PBE run on CdMg₃Se₆Zn₂ [No. 156] finished: elastic constant C13 = 30.85 GPa, elastic constant C33 = 84.84 GPa, elastic constant C44 = 15.27 GPa, Poisson's ratio (Hill) = 0.332, aggregate compressional wave velocity VP = 4.166 km/s, transverse wave speed cT in a polycrystalline solid = 2.089 km/s
LDA run on AsPSeTe₂ [No. 160] finished: elastic constant C13 = 24.80 GPa, elastic constant C33 = 46.67 GPa, elastic constant C44 = 21.18 GPa, Poisson's ratio (Hill) = 0.239, aggregate compressional wave velocity VP = 3.696 km/s, transverse wave speed cT in a polycrystalline solid = 2.165 km/s
PBEsol run on TiNiSi2 [P4/mmm] finished: elastic constant C13 = 118.5 GPa, elastic constant C33 = 282.3 GPa, elastic constant C44 = 52.61 GPa, Poisson's ratio (Hill) = 0.362
PBEsol run on SSeSnZn [No. 156] finished: elastic constant C13 = 9.23 GPa, elastic constant C33 = 20.17 GPa, elastic constant C44 = 8.29 GPa, Poisson's ratio (Hill) = 0.246, aggregate compressional wave velocity VP = 3.030 km/s, transverse wave speed cT in a polycrystalline solid = 1.759 km/s
PBEsol run on AlInS₃ [No. 194] finished: elastic constant C13 = 47.45 GPa, elastic constant C33 = 162.3 GPa, elastic constant C44 = 43.76 GPa
PBE+D3 run on body-centered tetragonal indium finished: elastic constant C13 = 36.40 GPa, elastic constant C33 = 43.74 GPa, elastic constant C44 = 10.54 GPa, Poisson's ratio (Hill) = 0.436, aggregate compressional wave velocity VP = 2.538 km/s, transverse wave speed cT in a polycrystalline solid = 0.855 km/s [experimental value: C13 = 41.51 GPa (tetragonal, single crystal, 300 K, adiabatic), C33 = 45.1 GPa (tetragonal, single crystal), C44 = 6.5 GPa (single crystal), Poisson's ratio = 0.45 (298 K), longitudinal speed of sound = 2.5 km/s, transverse speed of sound = 710 m/s, or 0.71 km/s (A6 (tetragonal))]
PBE run on AsB₄P₂Sb [No. 160] finished: elastic constant C13 = 38.25 GPa, elastic constant C33 = 334.1 GPa, elastic constant C44 = 109.4 GPa, Poisson's ratio (Hill) = 0.149, Vickers hardness predicted by an empirical model = 18.31 GPa, aggregate compressional wave velocity VP = 8.079 km/s
PBE run on hexagonal niobium diboride finished: elastic constant C13 = 185.7 GPa, elastic constant C33 = 436.1 GPa, elastic constant C44 = 218.4 GPa, Poisson's ratio (Hill) = 0.212, aggregate compressional wave velocity VP = 9.071 km/s, transverse wave speed cT in a polycrystalline solid = 5.486 km/s
PBE run on NaLi6BiO6 [R-3m] finished: elastic constant C13 = 48.37 GPa, elastic constant C33 = 164.8 GPa, elastic constant C44 = 36.86 GPa, Poisson's ratio (Hill) = 0.355, aggregate compressional wave velocity VP = 5.372 km/s, transverse wave speed cT in a polycrystalline solid = 2.548 km/s
r2SCAN+rVV10 run on PbS₄Si [No. 115] finished: elastic constant C13 = 14.99 GPa, elastic constant C33 = 28.00 GPa, elastic constant C44 = 11.09 GPa, Poisson's ratio (Hill) = 0.282
PBE run on O₆Pb₂SnTi [No. 99] finished: elastic constant C13 = 75.64 GPa, elastic constant C33 = 64.01 GPa, elastic constant C44 = 23.72 GPa, Poisson's ratio (Hill) = 0.320, aggregate compressional wave velocity VP = 4.020 km/s, transverse wave speed cT in a polycrystalline solid = 2.069 km/s
LDA run on PbSnI4 [R-3m] finished: elastic constant C13 = 14.95 GPa, elastic constant C33 = 29.44 GPa, elastic constant C44 = 10.49 GPa, Poisson's ratio (Hill) = 0.309